DFT results

the surface reaction Ru(CH2CHCH2)(CH2CHCH)_ads → Ru(CH2CHCH2)_ads + CH2CHCH_ads over Ru(0001) was studied in RPBE//rev-vdW-DF2 (remark: this method puts whole depositions too far uphill), where its surface reaction energy ΔE, each adsorbate in its own cell equals -0.29 eV. Within optB88-vdW//rev-vdW-DF2, the reaction Al(acac)I2* → Al(acac)I* + I* on Al/Ni-terminated NiAl(110) (acac: acetylacetonate) (remark: this method puts whole depositions too far uphill) is found to have a surface reaction energy ΔE, each adsorbate in its own cell of -0.93 eV. Within optB88-vdW//rev-vdW-DF2, the reaction SiCl3F* → SiCl2F* + Cl* on Mo/Si-terminated tetragonal MoSi2(110) (remark: not checked against measurements) is found to have a surface reaction energy ΔE, each adsorbate in its own cell of -0.36 eV. Within optB88-vdW//rev-vdW-DF2, Co(cyclo[CCHCHCHCH])(CO)2* dissociation to Co(CO)2* + cyclo[CCHCHCHCH]* over the Al/Co-terminated (110) facet of CoAl (remark: this method puts whole depositions too far uphill) is found to have a surface reaction energy ΔE, each adsorbate in its own cell of 0.58 eV. Within r²SCAN+rVV10, the reaction HfCp2Me2 → Hf(C5H5)2Me* + Me* (HfCp2Me2 = bis(cyclopentadienyl)dimethylhafnium) at a full inhibitor layer of acetylacetone (enol) (bound by Hacac → C5H7O2* + ½ H2; 2.7 per nm²), less one molecule per cell, on clean (110) surface of tungsten (in-plane cell area 1.48 nm²) (remark: not checked against measurements) is found to have an energy of the adsorbed products relative to the separated reactants of -0.90 eV. Within rev-vdW-DF2, the reaction Al(N(CH3)2)(CH3)2* → Al(CH3)2* + N(CH3)2* on Mo(111) (remark: this method puts whole depositions too far uphill) is found to have a surface reaction energy ΔE, each adsorbate in its own cell of 0.16 eV. Within HSE06-D3(BJ)//r²SCAN+rVV10, the etch step (*Ge)2(*SiH)GeH + OH(g) → (*Ge)2(*SiH)Ge• + H2O(g) (OH• taking H) on Si0.5Ge0.5(100)(2×1) with two H per dimer (one on each atom) (A_cell = 1.22 nm²) (remark: not checked against measurements; one random arrangement of the alloy) is found to have an overall reaction energy (isolated reactants to isolated products) of -2.11 eV, an adsorbed product complex energy with respect to the isolated reactants of -2.35 eV and an E_des of the gaseous product of 0.24 eV. Within r²SCAN+rVV10//rev-vdW-DF2, scission of AlBrCl* into AlCl* and Br* on γ-TiAl(110) terminated by Al (remark: this method puts whole depositions too far uphill; the slab's lower magnetic state isn't used) is found to have a surface reaction energy ΔE, each adsorbate in its own cell of 0.23 eV.